Calculated properties

orthorhombic ordered Mg0.75Zn0.25O [Imm2], +2% axial strain in the [100] direction / HSE06@PBE / computed direct band gap: 4.292 eV
hexagonal AuAlSe2 [P6_3/mmc] / HSE06@PBE / computed bandgap energy: 1.83 eV